germanium at the Σ9 (221)[1-10] symmetric tilt grain boundary in fcc copper, substitutional at a Cu site 1.6 Å from the GB plane, one solute per 0.77 nm² by r²SCAN (remark: this method missed its lab check) → segregation energy from substitutional solution in bulk copper (negative when the solute is bound) -0.14 eV